PET-OMAD-S (machine-learned potential) predicts that Al₄BP₅ [No. 160] has a bulk modulus B_0 of 90 GPa.
r²SCAN+D3(BJ) gives Rn [P63/mmc] a bulk modulus B_0 of 3 GPa.
PBEsol gives Hf₃ZrAs₄O₂ [No. 38] a N(E) within ~0.2 eV of E_F of 0.156 states/eV per atom.
PBEsol predicts that SiSn [P3m1] (-2.25% biaxial strain in the (0001) plane, other dimensions held) has an electron effective mass of 0.26 m0.
PBEsol gives Mn₄CuAgGa₂ [No. 6] (lattice parameters set to V₄CuAgGa₂ values) (remark: doubtful) a N(E) within ~0.2 eV of E_F of 0.838 states/eV per atom, a spin polarisation near the Fermi level of 8.76 % and a highest spin magnetic moment among all atomic sites of 2.394 μ_B.
rVV10 predicts that Ag₂Te₃ [No. 166] has a formation enthalpy of 0.0 eV atom⁻¹.
PBEsol predicts that VAu₅Ag₂ [No. 139] (remark: without LO-TO splitting) has a highest-frequency Γ mode without LO–TO splitting of 191 1/cm.
HSE06 gives MnFeCo₂Pd₆ [No. 11] a N(E) within ~0.4 eV of E_F of 0.358 states/eV per atom, a spin polarisation near the Fermi level of -36.97 % and a highest spin magnetic moment among all atomic sites of 4.347 μ_B.
EAM (force field) predicts that FeNi₈Ag₂ [No. 12] has a bulk modulus B_0 of 118 GPa.
MGGAC predicts that C₂H₈N₆NiS₂ [No. 14] (at 1 GPa) (remark: doubtful) has a hole conductivity effective mass (directional harmonic mean) of 4.731 m0.
PBEsol gives Mg₅Se₄Te [No. 139] a formation enthalpy of -1.1 eV atom⁻¹.
PBEsol gives yttrium nickel borocarbide [No. 139] a V/N of 11 Å³ per atom.
HSE06 gives Nb₃Al₂Mo₄ [No. 164] (-3% strain applied along the [11̄00] axis) a V/N of 16 Å³ per atom.
GFN1-xTB (tight binding) gives 4H-elemental silver ([11̄00]–[112̄0] shear strain: +4.5%) an E(ε) − E(0) of 3.796 meV per atom and a τ_shear of 1.298 GPa.
LDA+SOC predicts that Sc₃Hf₂NbIr₆ [No. 65] has a V/N of 16 Å³ per atom.
HSE03 gives iron(III) antimonate [No. 109] (+2.4% (001) biaxial strain) (remark: doubtful: the result may have an error that comes from the set-up or the analysis) a highest spin magnetic moment among all atomic sites of 4.166 μ_B.
TM gives Fe₅PtNi₆ [No. 71] (remark: doubtful: it includes the strain energy of another functional's geometry) a formation enthalpy of -0.1 eV atom⁻¹.
DD-r²SCANH predicts that MgCdSSe [No. 160] (uniaxial ε_[0001] = +1.5%, ε_⊥ = 0) has a calculated E_g (direct) of 2.809 eV.
OFR2 predicts that PbHgZnTe₃ [No. 107] (at 1 GPa) has a N(E) within ~0.2 eV of E_F of 0.496 states/eV per atom.
rev-vdW-DF2 gives Se2F [C2/m] a minimum optical phonon frequency ω_min at the Γ point (imaginary modes negative) of -53.57 1/cm.
r2SCAN gives Cu2Pt [P-3m1] a Debye temperature (elastic) of 321.6 K.
BEEF-vdW gives Cs₂VF₂I₄ [No. 139] a V/N of 43 Å³ per atom.
rVV10 predicts that Ta₈Nb₂MoW [No. 139] has a N(E) within ~0.4 eV of E_F of 1.154 states/eV per atom.
PBEsol+DMFT gives SmYCo [No. 71] (+1% (100) biaxial strain) a largest paramagnetic-state d-shell local moment at long times of 0.172 μ_B, a highest instantaneous on-site magnetic moment of the d electrons of 1.424 μ_B and a quasiparticle mass enhancement 1/Z of 1.158.